Simulation summary

## a-InZnO (In:Zn = 1:3), O atom (neighbours Zn at 1.93 Å (which has 4 O), Zn at 2.01 Å (5 O), In at 2.11 Å (6 O), Zn at 2.23 Å (4 O); 3.99 Å from the defect) at interstitial H (charge -1; as H on metal; nearest metals Zn at 1.5 Å, Zn at 1.8 Å, Zn at 2.1 Å, Zn at 2.7 Å and Zn at 3.1 Å)
r²SCAN results
remark: not checked against measurements; a learned potential made the glass; usually not the lowest form at this charge; without the cell's charged background, about 0.2 eV higher per unit of positive charge; with the core hole its sign may differ
O 1s XPS binding energy shift (initial-state approximation) referenced to the mean of all O sites in the defect-free film: -0.21 eV
initial-state O 1s core-level binding energy shift relative to the same atom in the defect-free structure: -0.71 eV

## a-InGaO (In:Ga = 3:1), O atom (bonded to 3 In and 1 Ga; 3.46 Å from the defect) at an O vacancy holding two H (charge +2; as one H on metal and a hydroxyl; the missing O was bonded to 3 In and 1 Ga; nearest metals Ga at 2.0 Å, In at 2.1 Å, In at 2.2 Å, In at 2.4 Å and In at 3.6 Å)
r²SCAN results
remark: not checked against measurements; a learned potential made the glass; without the cell's charged background, about 0.2 eV higher per unit of positive charge; with the core hole its sign may differ
O 1s XPS binding energy shift (initial-state approximation) referenced to the mean of all O sites in the defect-free film: 0.47 eV
initial-state O 1s core-level binding energy shift relative to the same atom in the defect-free structure: 0.10 eV

## amorphous In-Zn oxide (In:Zn = 1:2), O atom (bonded to 2 In and 1 Zn; to 2 In and 2 Zn without the defect; 3.09 Å from the defect) at an O vacancy holding one H (charge -1; as H on metal; the missing O was bonded to 2 In and 2 Zn; nearest metals Zn at 1.9 Å, In at 2.1 Å, Zn at 2.4 Å, In at 2.5 Å and Zn at 2.9 Å)
r²SCAN results
remark: not checked against measurements; a learned potential made the glass; it may ionize in a larger cell; metals trap two of the electrons, and in HSE06 such forms are almost never as stable as charge +1; includes a lasting rearrangement of the glass; without the cell's charged background, about 0.2 eV higher per unit of positive charge; with the core hole its sign may differ
O 1s XPS binding energy shift (initial-state approximation) referenced to the mean of all O sites in the defect-free film: -0.41 eV
initial-state O 1s core-level binding energy shift relative to the same atom in the defect-free structure: -0.27 eV

## a-InGaO (In:Ga = 2:1), O atom (bonded to 2 In and 2 Ga; 3.41 Å from the defect) at an O vacancy holding one H (charge +1; as H on metal; the missing O was bonded to 2 In and 2 Ga; nearest metals In at 1.9 Å, Ga at 2.0 Å, In at 2.1 Å, Ga at 2.9 Å and Ga at 3.6 Å)
r²SCAN results
remark: not checked against measurements; a learned potential made the glass; includes a lasting rearrangement of the glass; without the cell's charged background, about 0.2 eV higher per unit of positive charge; with the core hole its sign may differ
O 1s XPS binding energy shift (initial-state approximation) referenced to the mean of all O sites in the defect-free film: 0.33 eV
initial-state O 1s core-level binding energy shift relative to the same atom in the defect-free structure: 0.11 eV

## a-InZnO (In:Zn = 1:1), O atom (neighbours Zn at 1.91 Å (which has 4 O), In at 2.12 Å (5 O), In at 2.13 Å (6 O), In at 2.52 Å (4 O); 3.52 Å from the defect) at an O vacancy holding one H (charge -1; as H on metal; the missing O was bonded to 3 In; nearest metals In at 2.1 Å, In at 2.2 Å, In at 2.3 Å, Zn at 3.1 Å and Zn at 3.2 Å)
r²SCAN results
remark: not checked against measurements; a learned potential made the glass; it may ionize in a larger cell; metals trap two of the electrons, and in HSE06 such forms are almost never as stable as charge +1; without the cell's charged background, about 0.2 eV higher per unit of positive charge; with the core hole its sign may differ
O 1s XPS binding energy shift (initial-state approximation) referenced to the mean of all O sites in the defect-free film: -0.23 eV
initial-state O 1s core-level binding energy shift relative to the same atom in the defect-free structure: -0.69 eV

## a-GaZnO (Ga:Zn = 1:1), O atom (of a hydroxyl; neighbours Ga at 1.98 Å (which has 5 O), Zn at 1.98 Å (4 O), Zn at 2.00 Å (4 O); H at 1.019 Å; 1.02 Å from the defect) at interstitial H (charge +1; as a hydroxyl; nearest metals Zn at 2.3 Å, Ga at 2.3 Å, Zn at 2.4 Å, Ga at 2.6 Å and Ga at 2.6 Å)
r²SCAN results
remark: not checked against measurements; a learned potential made the glass; without the cell's charged background, about 0.2 eV higher per unit of positive charge; with the core hole its sign may differ
O 1s XPS binding energy shift (initial-state approximation) referenced to the mean of all O sites in the defect-free film: 0.51 eV
initial-state O 1s core-level binding energy shift relative to the same atom in the defect-free structure: 0.87 eV

## a-InZnO (In:Zn = 5:1), O atom (bonded to 3 In and 1 Zn; to 5 In without the defect; 2.31 Å from the defect) at an O vacancy (charge +2; the missing O was bonded to 3 In and 1 Zn; nearest metals Zn at 1.3 Å, In at 2.3 Å, In at 2.4 Å, In at 2.9 Å and Zn at 3.2 Å)
r²SCAN results
remark: not checked against measurements; a learned potential made the glass; includes a lasting rearrangement of the glass; without the cell's charged background, about 0.2 eV higher per unit of positive charge; with the core hole its sign may differ
O 1s XPS binding energy shift (initial-state approximation) referenced to the mean of all O sites in the defect-free film: 0.43 eV
initial-state O 1s core-level binding energy shift relative to the same atom in the defect-free structure: 0.11 eV

## amorphous In-Ga-Zn oxide (In:Ga:Zn = 1:2:1), O atom (bonded to 1 In, 1 Ga and 1 Zn; 2.63 Å from the defect) at an O vacancy holding one H (charge -1; as H on metal; the missing O was bonded to 1 In, 1 Ga and 1 Zn; nearest metals In at 1.6 Å, Zn at 1.9 Å, Ga at 2.1 Å, Ga at 3.1 Å and Ga at 3.3 Å)
r²SCAN results
remark: not checked against measurements; a learned potential made the glass; it may ionize in a larger cell; metals trap two of the electrons, and in HSE06 such forms are almost never as stable as charge +1; includes a lasting rearrangement of the glass; without the cell's charged background, about 0.2 eV higher per unit of positive charge; with the core hole its sign may differ
O 1s XPS binding energy shift (initial-state approximation) referenced to the mean of all O sites in the defect-free film: -0.23 eV
initial-state O 1s core-level binding energy shift relative to the same atom in the defect-free structure: -0.48 eV